orthorhombic Sr₂V₂O₇ (Cmc2₁) / r2SCAN+SOC / spin-splitting energy ΔE (VB): 0.00 meV / conduction-electron spin splitting: 0.00 meV
monoclinic Li(NH₃)At (P2₁) / r2SCAN+rVV10 / mean atomic volume: 16.9 Å³/atom
monoclinic Ba₃HfV₂O₉ (C2) / r2SCAN+U / shortest V–O bond length: 1.80 Å / shortest Hf–O bond length: 2.08 Å / shortest Ba–O bond length: 2.77 Å
monoclinic ordered NaInTe₁.₅Se₀.₅ (C2) / r2SCAN+rVV10 / magnitude of the In quadrupole coupling constant: 94.1 MHz / highest pure quadrupole resonance frequency of indium: 15.7 MHz / electric field gradient (EFG) Vzz at selenium nuclei: -22.8 ×10²¹ V/m² / η of the EFG at Se: 0.71
tetragonal BaMg₂InSi (I4mm) / r2SCAN meta-GGA / interband ε2 averaged over 800–2500 nm: 14
monoclinic Sr₈GaSn₂ (C2/m), 119Sn Mössbauer resonance / r2SCAN meta-GGA / δ(Sn) relative to CaSnO₃ or SnO₂: 1.88 mm/s / quadrupole splitting ΔEQ of Sn: -0.37 mm/s / electric field gradient (EFG) Vzz at tin nuclei: 3.99 ×10²¹ V/m² / η of the EFG at Sn: 0.90
tetragonal Pu₂RuPt₃Si₄ (P4̄m2) / r2SCAN meta-GGA / mean atomic volume: 17.2 Å³/atom
monoclinic DyHfF₇ (P2₁) / r2SCAN meta-GGA / mean atomic volume: 15.3 Å³/atom
Cr3Pd12Zn (P4/mmm) / r2SCAN meta-GGA / mean net atomic charge of Cr from Bader analysis: 1.03 e / mean net atomic charge of Pd from Bader analysis: -0.30 e / mean net atomic charge of Zn from Bader analysis: 0.57 e
tetragonal TiCuSb (I4/mmm) / r2SCAN meta-GGA / shortest Cu–Sb bond length: 2.72 Å / shortest Ti–Sb bond length: 2.73 Å
monoclinic HfZr₄N (C2/c) / r2SCAN meta-GGA / R at λ = 450 nm: 54 % / R at λ = 550 nm: 57 % / R at λ = 633 nm: 57 % / R at λ = 650 nm: 57 %
Sc4IrCu2Al (R-3m) / r2SCAN meta-GGA / stiffness matrix element C11: 173 GPa / stiffness matrix element C12: 85.4 GPa / stiffness matrix element C13: 58.4 GPa / stiffness matrix element C33: 199 GPa / stiffness matrix element C44: 45.5 GPa / stiffness matrix element C14: -12.3 GPa